monoclinic IrFeSrNaO6 (P21)
functional: r2SCAN+U
highest magnetic moment on any atom: 3.87 μB
net magnetization: 0.00 T
ferromagnetic stabilization energy relative to the lowest competing magnetic order: -37 meV per magnetic atom

Nb3Co2Si (Fd-3m)
functional: r2SCAN
E_f: -0.34 eV per atom

monoclinic VTi2O6 (C2/m)
functional: r2SCAN+U+rVV10
magnetization M: 0.00 Bohr magnetons per atom

tetragonal Zn4Sm (I4/mmm)
functional: PBE
V/N: 18.8 Å^3/atom

triclinic AlCuLi4Se4 (P-1)
functional: r2SCAN+rVV10
V/N: 18.5 Å^3/atom

tetragonal PtRb2H4 (P42/mnm)
functional: r2SCAN
magnetization M: 0.00 Bohr magnetons per atom

tetragonal PbGeF8 (I41/amd)
functional: r2SCAN
magnetization M: 0.00 Bohr magnetons per atom

orthorhombic CaNaAsO4 (Pnma)
functional: G0W0 with the Bethe-Salpeter equation (from r2SCAN)
computed G0W0+BSE optical gap: 6.09 eV
energy of the lowest-lying direct excitonic state at the G₀W₀+BSE level: 6.09 eV
computed binding energy of the exciton associated with the optical gap: 1.01 eV

trigonal SnFe2MgS6 (P-3m1)
functional: r2SCAN
crystal density: 3.39 g/cc
formation energy ΔEcp relative to the most competing phases: 59 meV/atom
E_coh: 3.89 eV per atom

monoclinic Fe2Mn3F12 (P2/c)
functional: r2SCAN+U
E_f: -2.79 eV per atom

monoclinic CoAs2
functional: r2SCAN
crystal density: 7.53 g/cc
formation energy ΔEcp relative to the most competing phases: 11 meV/atom
E_coh: 3.75 eV per atom
density of states at the Fermi level: 0.08 per eV per atom
expt.: density 7.2 g/cm³

monoclinic Cu2PaGe2 (C2/m)
functional: r2SCAN
crystal density: 9.88 g/cc
E_coh: 4.72 eV per atom
density of states at the Fermi level: 0.356 per eV per atom